Computed values

* MgCd2ZnTe4 (I-4), In on Cd's site, site 2b at 0 0 0.5: r²SCAN+rVV10 with HSE06 band edges number of unpaired electrons in the +1 charge state 0.00, number of unpaired electrons in the 0 charge state 1, number of unpaired electrons in the -1 charge state 0.00
* C28H20Br2HgN8O2 (P-1), H vacancy, site 2i at 0.21 0.16 0.21: r²SCAN+rVV10 with HSE06 band edges number of unpaired electrons in the +1 charge state 0.00, number of unpaired electrons in the 0 charge state 1, number of unpaired electrons in the -1 charge state 0.00